Calculated properties

| formula | space group | case | theory | result | experiment |
|---|---|---|---|---|---|
| cubic Cu₃AsSe₄ | #215 | - | PBEsol | highest Γ-point phonon frequency of the simulation cell 218.1 cm⁻¹; Poisson's ratio (Voigt–Reuss–Hill average) 0.370; polycrystalline longitudinal sound velocity 4.189 km/s; isotropic aggregate V_S 1.903 km/s; Debye temperature from elastic constants 231.5 K | Cu3AsSe4 (I-42m): longitudinal speed of sound 3.5 km/s (298 K, ultrasound), transverse speed of sound 2.1 km/s (298 K, ultrasound); Cu3AsSe4 (sphalerite, F-43m): Debye temperature 169 K |
| tetragonal W₂AlSi₃ | #99 | - | PBEsol | calculated bandgap 0.00 eV | - |
| rhombohedral Mg₂SeTe | #166 | - | PET-MAD-S 1.6+D3(BJ) (machine-learned potential) | bulk modulus B_0 57 GPa | - |
| trigonal SrPbTeO₆ | #149 | - | mBJ | electron effective mass m* 0.66 m0 | - |
| monoclinic Cd₃HgSb₄As₂P₂ | #8 | - | SOGGA | formation energy per atom 0.12 eV per atom | - |
| triclinic Zr₃MoS₄Se₂Te₂ | #1 | - | MS0 | average DOS within approximately ±0.4 eV of the Fermi level 0.282 states/eV per atom; near-E_F spin polarization 38.42 %; maximum spin magnetic moment on a single atom 1.301 μ_B | - |
| orthorhombic NbMo₄Si | #38 | under uniaxial strain of +2% in the [001] direction | r2SCAN | longest center-to-vertex distance in the Si coordination polyhedron 3.215 angstrom; mean ε_trans -0.658 % | - |
| orthorhombic VB | #62 | - | r2SCAN | electrical resistivity at 300 K 11.6 μΩ-cm | VB (Cmcm): resistivity 35 μΩ cm (approximate) |